First-principles data

Formula	Functional	Smallest bond length between Mo of the adsorbate and Si of the surface [angstrom]	Shortest bond between an Mo atom of the adsorbate and an Mo atom of the surface [angstrom]	Smallest bond length between Br of the adsorbate and Mo of the surface [angstrom]	Largest Mo-Br bond length inside the adsorbate [angstrom]
adsorbed MoBr$_2$ on the Mo–Si-terminated t-MoSi$_2$(110) surface (t = tetragonal)	rev-vdW-DF2	2.34	2.65	2.69	2.55